crystal	case	theory	remark	nuclear quadrupole coupling constant C_Q of ¹⁷O [MHz]	asymmetry parameter of the nuclear quadrupole interaction
amorphous InGaZnO$_4$	O atom (bonded to 3 Ga; 2.50 Å from the defect) at an O vacancy holding one H (charge -1; as H on metal; the missing O was bonded to 1 Ga and 2 Zn; nearest metals Ga at 1.7 Å, Zn at 1.9 Å, Zn at 2.1 Å, Ga at 3.2 Å and Ga at 3.6 Å)	r2SCAN	such values missed their lab check; a learned potential made the glass; it may ionize in a larger cell; metals trap two of the electrons, and in HSE06 such forms are almost never as stable as charge +1	4.28	0.65